Simulation summary

When the complex formed by an interstitial H atom and Au at a substitutional site (H$_{i}$–Au$_{Si}$) in elemental silicon (Si) (spin state with total moment 2 μB for defect charge 0 and 1 μB for defect charge -1) is calculated with DD-r2SCAN (remark: the spin is unsure; other motions may carry the capture; one vibration describes it poorly; such barriers missed their lab check, and real ones can be far lower), the Marcus capture barrier (hole capture at charge -1) is 0.32 eV.
When Si on the N site (Si$_{N}$) in aluminium nitride (AlN) (spin state with total moment 2 μB for defect charge +1 and 1 μB for defect charge 0) is calculated with DD-r2SCAN (remark: the carrier changes its orbital on the way; such barriers missed their lab check, and real ones can be far lower), the Marcus capture barrier (hole capture at charge 0) is 1.20 eV.
We ran DD-r2SCAN on Li on Zn's site next to a vacancy of In in InGaZnO4 (space group P2/m) (with its cations ordered, on the In site with 6 O neighbours at a mean 2.19 Å, net spin 1 μB at charge -1 and 2 μB at charge -2, in a metastable form at charge -1) (remark: may be a broken-symmetry spin state; one charge is never the lowest (negative U); other motions may carry the capture; the carrier changes its orbital on the way; such barriers missed their lab check, and real ones can be far lower) and found that its Marcus capture barrier (electron capture at charge -1) is 0.37 eV.
When Ag on the Si site (Ag$_{Si}$) in beta-trisilicon tetranitride (spin state with total moment 2 μB for defect charge -1 and 1 μB for defect charge -2) is calculated with DFT-r2SCAN (remark: such barriers missed their lab check, and real ones can be far lower), the Marcus capture barrier (hole capture at charge -2) is 0.47 eV.
When an interstitial H atom (H$_{i}$) in ordered Hf$_{0.5}$Zr$_{0.5}$O$_{2}$ (space group Pc) (spin state with total moment 1 μB for defect charge 0 and 0 μB for defect charge -1) is calculated with HISS (remark: one charge is never the lowest (negative U); a lower electronic state was found; the host also self-traps holes; such barriers missed their lab check, and real ones can be far lower), the Marcus capture barrier (hole capture at charge -1) is 0.01 eV.
We ran DFT-HSE06 on a vacancy of Ga in β-Ga2O3 (space group C2/m) (on the Ga site with 4 O neighbours at a mean 1.84 Å, net spin 1 μB at charge 0 and 2 μB at charge -1, in a metastable form at charge 0) (remark: one charge is never the lowest (negative U); may be a broken-symmetry spin state; other motions may carry the capture; the carrier changes its orbital on the way; such barriers missed their lab check, and real ones can be far lower) and found that its Marcus capture barrier (electron capture at charge 0) is 0.63 eV.
When As on Hf's site in monoclinic HfO2 (space group P21/c) (net spin 1 μB at charge -2 and 0 μB at charge -3) is calculated with DFT-r2SCAN (remark: one charge is never the lowest (negative U); the same atoms are lower as another defect; the host also self-traps holes; such barriers missed their lab check, and real ones can be far lower), the Marcus capture barrier (hole capture at charge -3) is 2.29 eV.
We ran HISS on an interstitial Rh atom (Rh$_{i}$) in 4H-carborundum (space group P6$_{3}$mc) (net spin moment: 2 μB for charge +1, 1 μB for charge 0, metastable defect configuration for charge +1) (remark: such barriers missed their lab check, and real ones can be far lower) and found that its Marcus capture barrier (hole capture at charge 0) is 0.11 eV.
When Fe at a substitutional site (Fe$_{Ge}$) in germanium (Ge) (net spin moment: 2 μB for charge 0, 3 μB for charge -1, metastable defect configuration for charge -1) is calculated with HISS (remark: the spin is unsure; may be a broken-symmetry spin state; other motions may carry the capture; the carrier changes its orbital on the way; such barriers missed their lab check, and real ones can be far lower), the Marcus capture barrier (hole capture at charge -1) is 0.10 eV.
When a vacancy of Hf in HfSiO4 (space group I41/amd) (net spin 1 μB at charge -3 and 0 μB at charge -4) is calculated with DD-r2SCAN (remark: one charge is never the lowest (negative U); the carrier changes its orbital on the way; such barriers missed their lab check, and real ones can be far lower), the Marcus capture barrier (hole capture at charge -4) is 0.28 eV.
We ran HISS on a missing In atom (v$_{In}$) in indium monophosphide (InP) (net spin moment: 1 μB for charge 0, 2 μB for charge -1, metastable defect configuration for charge 0) (remark: the same atoms are lower as another defect; may be a broken-symmetry spin state; the spin is unsure; other motions may carry the capture; the carrier changes its orbital on the way; such barriers missed their lab check, and real ones can be far lower) and found that its Marcus capture barrier (electron capture at charge 0) is 0.21 eV.
When the complex formed by an interstitial H atom and a missing O atom (H$_{i}$–v$_{O}$) in c-diindium trioxide (spin state with total moment 0 μB for defect charge +3 and 1 μB for defect charge +2) is calculated with DFT-HSE06 (remark: one charge is never the lowest (negative U); the pair isn't bound at some charges; the host also self-traps holes; from an extrapolated curve; such barriers missed their lab check, and real ones can be far lower), the Marcus capture barrier (hole capture at charge +2) is 1.96 eV.
We ran HISS on Fe on the Si site (Fe$_{Si}$) in low quartz (silicon(IV) oxide) (net spin moment: 4 μB for charge 0, 5 μB for charge -1, metastable defect configuration for charge -1) (remark: such barriers missed their lab check, and real ones can be far lower) and found that its Marcus capture barrier (hole capture at charge -1) is 0.25 eV.
When Mn on the La site (Mn$_{La}$) in A-type lanthanum sesquioxide (net spin moment: 3 μB for charge +1, 4 μB for charge 0, metastable defect configuration for charge 0) is calculated with DFT-r2SCAN (remark: one charge is never the lowest (negative U); the host also self-traps holes; such barriers missed their lab check, and real ones can be far lower), the Marcus capture barrier (hole capture at charge 0) is 0.00 eV.
When Y on the Al site (Y$_{Al}$) in α-aluminum(III) oxide (spin state with total moment 1 μB for defect charge +1 and 0 μB for defect charge 0) is calculated with DD-r2SCAN (remark: the carrier changes its orbital on the way; such barriers missed their lab check, and real ones can be far lower), the Marcus capture barrier (hole capture at charge 0) is 0.01 eV.
When a missing N atom (v$_{N}$) in gallium mononitride (GaN) (spin state with total moment 1 μB for defect charge +2 and 0 μB for defect charge +1) is calculated with DFT-HSE06 (remark: one charge is never the lowest (negative U); such barriers missed their lab check, and real ones can be far lower), the Marcus capture barrier (electron capture at charge +2) is 1.09 eV, the classical capture barrier from the configuration-coordinate curves (hole capture at charge +1) is 0.06 eV and the Marcus capture barrier (hole capture at charge +1) is 0.06 eV.
We ran DFT-HSE06 on an interstitial W atom (W$_{i}$) in zincblende Si$_{0.5}$Ge$_{0.5}$ (ordered alloy, total magnetic moment 1 μB for q = +1 and 0 μB for q = 0) (remark: such barriers missed their lab check, and real ones can be far lower) and found that its Marcus capture barrier (hole capture at charge 0) is 0.12 eV.
We ran HISS on Co on the B site (Co$_{B}$) in cubic boron monoarsenide (space group F$\bar{4}$3m) (spin state with total moment 2 μB for defect charge 0 and 3 μB for defect charge -1) (remark: the carrier changes its orbital on the way; such barriers missed their lab check, and real ones can be far lower) and found that its Marcus capture barrier (hole capture at charge -1) is 0.18 eV.
When Ru on the Ga site (Ru$_{Ga}$) in gallium monoarsenide (GaAs) (spin state with total moment 0 μB for defect charge +1 and 1 μB for defect charge 0) is calculated with DD-r2SCAN (remark: such barriers missed their lab check, and real ones can be far lower), the Marcus capture barrier (electron capture at charge +1) is 0.50 eV, the classical capture barrier from the configuration-coordinate curves (hole capture at charge 0) is 0.48 eV and the Marcus capture barrier (hole capture at charge 0) is 0.36 eV.